First-principles data

vacancy-ordered double perovskite Rb2SnCl6 in Fm-3m was studied in PBE, where its density ρ equals 2.93 g/cc, its ΔE vs. competing phases equals -98 meV atom⁻¹ and its cohesive energy equals 3.01 eV atom⁻¹.
ThPt2 in Imma (no spin) was studied in PBE, where its density ρ equals 15.80 g/cc, its cohesive energy equals 6.88 eV atom⁻¹ and its electronic DOS g(EF) equals 0.58 per eV per atom.